When an O atom (bonded to 3 In and 1 Zn; 3.01 Å from the defect) at an O vacancy (charge +2; the missing O was bonded to 3 In; nearest metals In at 2.3 Å, In at 2.6 Å, In at 2.7 Å, Ga at 2.8 Å and Ga at 3.1 Å) in a-InGaZnO4 model prepared by cooling at 3 K/ps is calculated with r2SCAN (remark: such values missed their lab check; a learned potential made the glass), the quadrupole coupling C_Q of ¹⁷O is -2.86 MHz and the field-gradient asymmetry η is 0.56. We ran r2SCAN+rVV10 on the reaction Hf(NMe2)4 → Hf(NMe2)3* + NMe2* (dissociative adsorption) on Ru(0001)-(2×2)-O surface (0.25 ML, hcp sites) (1.01 nm² cell) and found that its zero-point correction to the adsorption energy before reaction is 0.02 eV and its zero-point correction to the reaction energy (from the separated reactants to the product) is 0.00 eV. When tetrakis(dimethylamido)molybdenum adsorbed on a full inhibitor layer of butanethiol (bound by BuSH → C4H9S* + ½ H2; 5.9 per nm²) on bare Mo(110) (1.54 nm² cell) is calculated with transition-state theory on optB88-vdW//r2SCAN+rVV10 (remark: not checked against measurements; with estimated vibrations), the log10 of the rate constant of molecular desorption in s⁻¹ (150 °C) is 12.2. When bis(ethylcyclopentadienyl)ruthenium adsorbed on a full inhibitor layer of HCOOH (bound by HCOOH + OH* → CHO2* + H2O; 1.4 per nm²) on methyl-functionalized amorphous SiO2 (model of SiOCH) with 2.8 Si-CH3/nm² and 1.4 OH/nm² (1.45 nm² cell) is calculated with transition-state theory on optB88-vdW//r2SCAN+rVV10 (remark: not checked against measurements; one patch of a glass that a learned potential made; the slab may have a lower form; with estimated vibrations), the Arrhenius activation energy of molecular desorption (250 °C) is 0.80 eV, the log10 of the rate constant of molecular desorption in s⁻¹ (150 °C) is 8.7, the log10 of the rate constant of molecular desorption in s⁻¹ (250 °C) is 10.6 and the log10 of the rate constant of molecular desorption in s⁻¹ (350 °C) is 11.8. We ran PBEsol ΔSCF on r2SCAN+rVV10 geometries on a Zn atom (in C2H5Zn; bonded to C, and to 3 Rh of the surface) of reacted ZnEt2 (split into C2H5Zn (on Rh) and C2H5 (on Rh)) on clean (111) surface of rhodium (coverage 1.01 per nm²) (remark: not checked against measurements; other products may be lower) and found that its core-level Zn 2p3/2 binding-energy shift (relative to Zn bonded to 2 C in gaseous ZnEt2, after adding the adsorbate-free surface's work function) is -2.33 eV. When single Cr atom on free-standing ML 1H-WS2 with an in-plane S divacancy, both vacancies in the top face at adjacent sites is calculated with rev-vdW-DF2 on r2SCAN+rVV10 geometries (remark: the same calculation in r2SCAN+rVV10 missed its lab check), the binding energy (at its deepest site, against the free atom, positive if bound) is 2.81 eV, the energy relative to the free atom (at the transition state for passing through) is 0.04 eV, the energy relative to an adatom on the pristine sheet (at its deepest site) is -1.74 eV and the energy relative to an adatom on the pristine sheet (at the transition state for passing through) is 1.12 eV. We ran r2SCAN on HSE06 geometries on a tellurium-vacancy complex (Te(Si)–V(Si)) in Si (charge +1, spin 1/2, about Cs symmetry, nucleus: Si with 4 Si at 2.34 to 2.38 Å, 5.94 Å from the atom with the most spin, mean of 2 alike) and found that its net spin on the atom (in its Voronoi cell) is 0.023 electrons. When a t-HfO2 (100) slab in vacuum (P42/nmc, 8 cation layers) (indexed on a 3.6 × 3.6 × 5.2 Å cell, with 5 H2O taken up on each face per 37 Å² cell) is calculated with PBEsol on r2SCAN+rVV10 geometries (remark: not checked against measurements; it may have no barrier to the lower form; only metastable), the energy relative to the bulk monoclinic (P21/c) phase and free H2O at 0 K is -130.5 meV per cation. We ran r2SCAN+rVV10 on H2 adsorbed on a full inhibitor layer of HCOOH (bound by HCOOH → CHO2* + ½ H2; 6.7 per nm²) on bare copper(111) (1.48 nm² cell) (remark: this method missed its lab check on layers' densities and losses) and found that its molecular adsorption energy (negative if bound) is -0.10 eV. We ran PBEsol ΔSCF on r2SCAN+rVV10 geometries on a C atom (in C2H6In; bonded to 3 H and In; one of 2 alike) of the adsorbed product of the step N-H* + InMe3 → N-InMe2* + CH4 on (0001) face of beta-Si3N4 bearing 6.0 NH2 and 6.0 NH species per square nanometre (coverage 0.67 per nm²) (remark: its lab check passed, but had no case like this; the product may have lower forms) and found that its core-level C 1s binding energy (from the vacuum level of the adsorbate-free surface, calibrated to one measured line) is 287.45 eV. We ran RPBE on r2SCAN+rVV10 geometries on 1H-MoS2 monolayer, free-standing, with one top-side S point vacancy and one Re atom (remark: the same calculation in r2SCAN+rVV10 missed its lab check; a lower state that displaces an atom of the sheet isn't counted) and found that its energy relative to an adatom on the pristine sheet (at its deepest site) is -2.63 eV.